crystal & symmetry & system & theory & remark & isotropic ⁹¹Zr hyperfine coupling a [MHz] \\
\hline
monoclinic ZrO2 & P21/c & F on O's site next to F on O's site, charge +1, spin 1/2, on the O site with 3 Zr at a mean 2.09 Å and the O site with 3 Zr at a mean 2.09 Å, about C1 symmetry, nucleus: Zr with 7 O at 2.05 to 2.25 Å, 3.34 Å from the atom with the most spin & PBEsol on HSE06 geometries & hardly checked against measurements for such a metal; much of the isotropic part may be the PAW potential's error; the isotropic part is numerically unsure by about 3 MHz; the orbital term is left out, and may be large; the isotropic part lacks core polarization & -4.94 \\